1. amorphous oxide of In and Zn in the atomic ratio 2:1, In atom (with a share of the trapped electrons; neighbours O at 2.07, 2.11 and 2.15 Å; nearest metal In at 2.94 Å; 3.76 Å from the defect) at an O vacancy holding one H (charge -1; as H on metal; the missing O was bonded to 3 In and 1 Zn; nearest metals In at 1.8 Å, In at 2.3 Å, Zn at 2.7 Å, In at 3.7 Å and In at 3.8 Å): r2SCAN (remark: a learned potential made the glass; it may ionize in a larger cell; metals trap two of the electrons, and in HSE06 such forms are almost never as stable as charge +1) s-electron gain inside the atomic sphere vs. the same atom with no defect 0.20
2. Ga-site-doped GaN (P63mc, [Hf]/([Hf]+[Ga]) = 6.25%, N_Hf = 2.7×10²¹ cm⁻³), neutral dopants arranged periodically, fixed undoped r2SCAN cell, without spin-orbit interaction: r2SCAN (remark: not checked against measurements) number of free electrons per dopant atom 1
3. zircon-type hafnium(IV) silicate, Au interstitial defect (Au_{i}): HSE06 (remark: a further charge may be stable; a lower state may be missing; the carriers may be the host's own; this method missed its lab check) maximum stable charge state, q_max 3 e, q_min (lowest stable charge state) -1 e
4. monoclinic HfO2 [P21/c], S on O's site next to interstitial Cu, charge 0, spin 1/2, on the O site with 3 Hf at a mean 2.08 Å, about C1 symmetry, nucleus: Hf with 7 O at 2.08 to 2.25 Å and 1 Cu at 2.84 Å, 2.84 Å from the atom with the most spin: HSE06 (remark: this charge is never the stable one) net spin within the atom's Voronoi cell 0.085 electrons, p contribution to the site's PAW-sphere spin magnetisation 0.001 electrons, Nd↑ − Nd↓ in the atom's PAW sphere 0.069 electrons
5. CH3CO adsorbed on the Rh(100) surface: RPBE//rev-vdW-DF2 (remark: the same calculation in rev-vdW-DF2 missed its lab check) formation energy relative to CH4(g), H2O(g) and H2(g) 2.14 eV
6. bare Ru(0001) surface, band of the Ru-F stretch of F bonded to Ru and W (mixed with the skeletal bend at W bonded to five F and three Ru; one mode per cell) at the reacting site after the step WF6 → WF5* + F*, slab model with a cell area of 1.0 nm²: PBEsol (remark: the product may have lower forms) average length of the bonds undergoing the stretching vibration 2.230 Å
7. amorphous 3:2:1 indium-gallium-zinc oxide, O atom (neighbours Ga at 1.91 Å (which has 5 O), In at 2.06 Å (6 O), In at 2.18 Å (6 O), In at 2.32 Å (6 O); 2.36 Å from the defect) at an O vacancy (charge +2; the missing O was bonded to 3 In and 1 Zn; nearest metals In at 2.3 Å, In at 2.3 Å, Zn at 2.5 Å, In at 2.5 Å and Ga at 3.4 Å): LAK ΔSCF on r2SCAN geometries (remark: not checked against measurements; a learned potential made the glass; includes a lasting rearrangement of the glass; without the cell's charged background, about 0.2 eV higher per unit of positive charge) ΔEB(O 1s) with respect to the pristine-film O average 0.07 eV
8. (001)Ge/HfO2 structure, added F atom (bonded to 1 Ge at 1.82 Å and 1 Hf at 2.43 Å with an angle of 156°; 0.7 Å into the amorphous HfO2 from the interface) at a Ge dangling bond (backed by three Ge) with added F (charge 0; at the interface) in a stack: HSE06 (remark: one small model of the interface) F IAO charge (ground state) -0.50 e
9. a single Zr adatom on Cu(110): r2SCAN+rVV10 (remark: this method missed its lab check on metal adatoms; the adatom is metastable, as it's lower once it enters or rearranges the surface) energy of adsorption from the free atom (negative for stable adsorption) -4.914 eV
10. single-layer Ga2S3 with an α-In2Se3-type structure, at +4% biaxial strain, in a form with both metals fourfold, on the polar form's lattice: r2SCAN+rVV10 (remark: not checked against measurements) total-energy difference E − E(polar) 9.77 meV per 5-atom cell
11. unmodified β-Ga2O3(010) surface, reaction GaCl3(CH3CN)* + 3 H* (on O) → Ga vacancy holding 3 H + GaCl3(CH3CN)(g) at a top Ga atom (originally bonded to 3 O), in-plane supercell area: 1.37 nm2: r2SCAN+rVV10 (remark: not checked against measurements; a state may be metastable; the surface is metastable, as it has a lower form) E_des of the etch product 3.08 eV
12. amorphous Ga-Zn oxide (Ga:Zn = 1:5), Zn atom (with a share of the trapped electrons; neighbours O at 1.94, 2.01 and 2.22 Å; nearest metal Zn at 2.32 Å; 2.02 Å from the defect) at an O vacancy holding one H (charge -1; as H on metal; the missing O was bonded to 5 Zn; nearest metals Zn at 2.0 Å, Zn at 2.0 Å, Zn at 2.2 Å, Zn at 2.4 Å and Zn at 2.5 Å): r2SCAN (remark: a learned potential made the glass; it may ionize in a larger cell; metals trap two of the electrons, and in HSE06 such forms are almost never as stable as charge +1) s-electron gain inside the atomic sphere vs. the same atom with no defect 0.10
13. amorphous 1:3:6 indium-gallium-zinc oxide, Zn atom (bonded to 4 O at 1.94 to 2.02 Å), no defects, quench #5: r2SCAN with semicore states (remark: such values missed their lab check; a learned potential made the glass) C_Q (e²qQ/h) of ⁶⁷Zn 18.4 MHz
14. Re(0001) with its terrace covered by 1.0 O per nm², etch step *Re + *O → ReO(g) (the Re is an adatom, and takes O from the terrace), in-plane supercell area: 1.05 nm2: RPBE//r2SCAN+rVV10 (remark: not checked against measurements) energy barrier 1.44 eV, reverse barrier from the adsorbed products 0.58 eV
15. a-SiOₓ with x = 1.75 and one extra Ga atom, total cell charge 0, mean over cells of the lowest-energy site: DD-PBE0 on r2SCAN geometries (remark: not checked against measurements; the glass is a bond-switching model) solution energy (atomic Ga reference) -0.26 eV
16. amorphous oxide of In and Ga in the atomic ratio 1:2, 10 O atoms (those within 4 Å of the defect) at an O vacancy holding one H (charge -1; as H on metal; the missing O was bonded to 2 In and 1 Ga; nearest metals Ga at 1.6 Å, In at 2.4 Å, In at 2.5 Å, Ga at 3.2 Å and Ga at 3.4 Å): r2SCAN (remark: not checked against measurements; a learned potential made the glass; metals trap two of the electrons, and in HSE06 such forms are almost never as stable as charge +1; includes a lasting rearrangement of the glass; without the cell's charged background, about 0.2 eV higher per unit of positive charge) mean O 1s ΔBE (initial state, same atoms, defective minus defect-free) 0.19 eV
17. α-cristobalite SiO2(101) with 4.9 F per nm², ligand transfer F* + B(OCH3)3 → OCH3* + BF(OCH3)2, which hands OCH3 to a top Si atom (originally bonded to 3 O and 1 F), 1.63 nm² cell: ωB97M-V//r2SCAN+rVV10 (remark: not checked against measurements) reactant adsorption energy before reaction (negative means binding) -0.42 eV, ΔE (separated reactants → separated products) 0.08 eV, energy change from the separated reactants to the products as adsorbed, desorption not included -0.36 eV, E_des of the gaseous product 0.44 eV
18. InP (indium monophosphide) [F-43m, No. 216], In vacancy at the In-type core of a perfect 60-degree dislocation, Burgers vector 1/2⟨110⟩, line along ⟨110⟩, glide plane (111), core structure: glide set, with a 5/7 ring and a single period, one defect per 16.7 Å of line: HSE06 on r2SCAN geometries (remark: not checked against measurements; a neighbour fills the vacancy at the core or in the bulk) equilibrium charge state q at the dislocation core for EF = E_VBM + Eg/2 -1 e, thermodynamically stable defect charge state in bulk, midgap Fermi level 1 e, charge transition level ε(+3/+1) in the bulk, relative to the VBM 0.39 eV, charge transition level ε(+1/-3) in the bulk, relative to the VBM 1.08 eV
19. HNMe2 adsorbed on fluorinated monoclinic ZrO2(001), with 7.5 bridging F per nm², adsorbed as the whole molecule, 0.93 per square nanometre: r2SCAN+rVV10 E_def(surface) 0.27 eV, E(adsorbate in adsorbed geometry) − E(relaxed free adsorbate) 0.04 eV, adsorbate-surface interaction energy E_int at the adsorbed geometry -2.00 eV, E_ads,nl (nonlocal dispersion part of the adsorption energy) -0.32 eV
20. RuO2 (ruthenia) [P42/mnm, No. 136], diffusion of interstitial P, parallel to the (001) plane, where diffusion is fastest, p(P2) = 1 bar, dilute limit, compound formation neglected: r2SCAN + harmonic transition-state theory (remark: not checked against measurements; run without spin, though r2SCAN would give the crystal moments; one saddle of the network is mostly a move of host atoms, with an assumed prefactor; a lower path may have been missed; beyond the dilute limit, so only a formal value) log10 P (permeability in atoms/m/s, T = 100 °C) 7.1, log10 P (permeability in atoms/m/s, T = 400 °C) 11.5, log10 P (permeability in atoms/m/s, T = 800 °C) 13.5
21. Pt2Al3 [P-3m1], free-standing 0.58 nm diameter [2-1-10] nanowire, 7 atoms per repeat, as Al4Pt3, 300 K, current along the wire: PBEsol on rescaled r2SCAN geometries (remark: not checked against measurements; functionals differ widely on its moments) ballistic conductance at E − EF = -0.2 eV 3.00 G₀, ballistic conductance at E − EF = -0.1 eV 4.14 G₀, ballistic conductance at E − EF = +0.1 eV 5.36 G₀, ballistic conductance at E − EF = +0.2 eV 4.12 G₀
22. Ta substituting for one Si atom in the outermost layer of the Mo/Si-terminated tetragonal MoSi2(110) surface: r2SCAN+rVV10 on rescaled rev-vdW-DF2 geometries (remark: the same calculation in rev-vdW-DF2 missed its lab check on pure metals) E_sub (Ta replacing Si, solid Ta and Si as references) 0.50 eV, energy of segregation from the corresponding site 4.5 Å deep to this site (negative if favorable) -1.77 eV
23. gaseous LiMe, name: methyllithium: binary-encounter-Bethe (BEB) theory on G0W0 levels//ωB97X-D3(BJ) (remark: not checked against measurements) electron energy at which the ionization cross section peaks 54 eV
24. amorphous 1:1:4 indium-gallium-zinc oxide, Zn atom (neighbours O at 1.92, 1.93, 1.99 and 2.11 Å; nearest metal Zn at 2.91 Å; 2.34 Å from the defect) at interstitial H (charge +1; as a hydroxyl; nearest metals Zn at 2.3 Å, Ga at 2.6 Å, Ga at 2.7 Å, In at 2.9 Å and Zn at 2.9 Å): r2SCAN (remark: not checked against measurements; a learned potential made the glass; without the cell's charged background, about 0.2 eV higher per unit of positive charge; with the core hole its sign may differ) initial-state Zn 1s core-level binding energy shift relative to the Zn average in the defect-free film -0.06 eV, ΔEB(Zn 1s, initial state) with respect to the same site in the defect-free cell 0.34 eV
25. beta-trisilicon tetranitride, C replacing Si next to Hf replacing Si (C_{Si}–Hf_{Si}), charge +1, spin 1/2, about C1 symmetry, nucleus: Si with 4 N at 1.73 to 1.74 Å, 1.73 Å from the atom with the most spin: r2SCAN on HSE06 geometries (remark: the isotropic part lacks core polarization) isotropic hyperfine constant a(²⁹Si) 29.7 MHz, ²⁹Si anisotropic hyperfine parameter b (with A∥ = a + 2b) 0.66 MHz
26. GaF3(01-12) with one added GaF3 unit, reaction Ga* + 3 F* + SiBr4(g) → GaF2Br(g) + SiFBr3(g) at the added Ga atom (originally bonded to 6 F), in-plane supercell area: 2.01 nm2: ωB97M-V//r2SCAN+rVV10 (remark: r2SCAN+rVV10 missed its lab check on which materials etch) overall reaction energy, normalised to the number of atoms removed 1.69 eV
27. AlN(10-10) with one OH on each surface Al atom and one H on each surface N atom, C atom (in C2H6In; bonded to 3 H and In; one of 2 alike) of the adsorbed product of the step O-H* + InMe3 → O-InMe2* + CH4, coverage 1.08 × 10¹⁴ cm⁻²: r2SCAN+rVV10 (remark: the surface is metastable, as it has a lower form; the product may have lower forms) internuclear distance of the carbon-hydrogen bond 1.09 Å, internuclear distance of the carbon-indium bond 2.16 Å, height above the topmost non-hydrogen atom of the adsorbate-free surface 2.1 Å
28. ordered Mg0.25Zn0.75Se [P-43m, No. 215], Ru replacing Zn (Ru_{Zn}), chemically ordered alloy: r2SCAN distance between Ru and its nearest neighbor Se in the -1 charge state 2.55 Å, displacement of Ru from the lattice site in charge state -1 0.00 Å
29. bixbyite In2O3 [Ia-3], Cd on In's site, charge +1, spin 1, on the In site with 6 O at a mean 2.19 Å, about C2 symmetry, nucleus: In with 6 O at 2.13 to 2.19 Å, 2.19 Å from the atom with the most spin, mean of 2 alike: r2SCAN on HSE06 geometries (remark: a lower, rearranged state exists) e²Qq/h of ¹¹⁵In -94.1 MHz, net spin within the atom's Voronoi cell -0.007 electrons
30. O interstitial near the amorphous HfO2/amorphous InGaZnO4 interface, 6.9 Å into the amorphous InGaZnO4 from interface 2, bonded to 1 In + 1 O + 1 Zn at charge 0, bonded to 1 Ga + 3 Zn at charge -2, Fermi level at the VBM of amorphous InGaZnO4, against O2 molecules: r2SCAN (remark: one site in one model; not checked against measurements) formation energy of the 0 charge state 0.86 eV
31. amorphous oxide of In and Ga in the atomic ratio 1:1, Ga atom (bonded to 4 O; 3.45 Å from the defect) at interstitial H (charge +1; as a hydroxyl; nearest metals In at 2.7 Å, In at 2.7 Å, In at 2.8 Å, Ga at 3.0 Å and Ga at 3.4 Å): r2SCAN (remark: such values missed their lab check; a learned potential made the glass) quadrupole interaction constant C_Q of the ⁷¹Ga nucleus 18.5 MHz, EFG asymmetry parameter η 0.39
32. SiC [P63mc], interstitial Al at the C core of the basal 90° Shockley partial, 4H polytype, Burgers vector 1/3⟨1-100⟩, line along ⟨11-20⟩, glide plane (0001), core structure: glide set, with the double-period reconstruction, one defect per 12.3 Å of line: r2SCAN (remark: this method missed its lab check in Si) defect–dislocation binding energy at midgap EF, q = +1 at the core and q = +3 in the bulk, positive for attraction 3.79 eV, Eb to the dislocation (q = +3, Eb > 0 attractive) 1.74 eV, Eb to the dislocation (q = +2, Eb > 0 attractive) 3.42 eV, Eb to the dislocation (q = +1, Eb > 0 attractive) 4.71 eV